Simulation summary

We ran r2SCAN on an Al dangling bond (backed by three N) with added OH near the interface of Si3N4 on the polar faces of Al0.25Ga0.75N (in Al0.25Ga0.75N, 0.7 Å from the metal-polar Al0.25Ga0.75N(0001)/Si3N4 interface (no. 1)) (remark: one site in one model; its depth differs with its charge; this method missed its lab check) and found that its d(O-H), q = 0 is 0.979 Å, its harmonic O-H stretch frequency at charge 0 is 3343 1/cm, its anharmonic O–H stretching frequency, charge state 0 is 3035 1/cm, its harmonic vibrational frequency of the O-D stretch, charge 0 is 2434 1/cm and its anharmonic O-D stretching frequency, charge state 0 is 2272 1/cm.